Formula, Space group, Functional, Heat of formation [eV atom⁻¹]
hexagonal TaFe6P4, No. 187, r²SCAN, -0.37
monoclinic Ba2CaCuMn2F14, No. 15, r2SCAN+U, -3.34
LaThSe2, R-3m, r2SCAN+rVV10, -2.00
C7H5N3O6, P-1, r2SCAN+rVV10, -0.10
orthorhombic CaMg14Si, No. 38, r²SCAN, 0.01
tetragonal PbBi2Nb2O9, -, r²SCAN, -2.13
LaMnGe3, Cmmm, r²SCAN, -0.45
monoclinic Rb2LiU2S6, No. 12, r2SCAN+rVV10, -1.67
cubic HfCo4Al, No. 216, r²SCAN, -0.28
rhombohedral BaAu5In, No. 166, r²SCAN, -0.48
monoclinic CoV2O6, No. 14, r2SCAN+U, -2.09
hexagonal Nb5Ga3B, No. 193, r²SCAN, -0.55
trigonal K3InNp2O9, No. 164, r2SCAN+U, -2.58
monoclinic Ba2PdP, No. 11, r2SCAN+rVV10, -0.90
orthorhombic Ag3Zn13, No. 38, r²SCAN, 0.01
monoclinic YIrSi, No. 14, r²SCAN, -1.12
monoclinic KBa2PuO6, No. 14, r2SCAN+U, -2.75
orthorhombic Ca2Ag5Al4, No. 69, r²SCAN, -0.20
orthorhombic CuInHfSeS2, No. 63, r²SCAN, -1.02
monoclinic Ta2Cr4C3As3, No. 15, r²SCAN, -0.28
Na2ScPuS4, P2/m, r²SCAN, -1.96
Co2PdGa3, P4/mmm, r²SCAN, -0.30
IrInSn, F-43m, r²SCAN, -0.29
tetragonal Sr6Ca2Mg, No. 136, r²SCAN, 0.03
monoclinic Na2PrHoSe4, No. 10, r2SCAN+rVV10, -1.96
tetragonal ZnGa5Al, No. 123, r²SCAN, 0.12
orthorhombic Cs2KAm2Si4O14, No. 65, r²SCAN, -2.82
hexagonal Ti6ZnSn, No. 187, r²SCAN, -0.21
Ba2Pt3ZnSn4, P-4m2, r²SCAN, -0.77
hexagonal Zr3Pd3Zn2, No. 193, r²SCAN, -0.58
Y6NiRu, Pmc21, r²SCAN, -0.23
monoclinic C4H10Cl2GaN, No. 14, r2SCAN+rVV10, -0.42